DFT results

According to N12, KNaRbSe4Ta (I-4) (remark: doubtful: the cell and its end members may not have kept one structure) has an energy of mixing from RbNa2TaSe4 and RbK2TaSe4 in the I-42m structure of -2.502 meV/atom.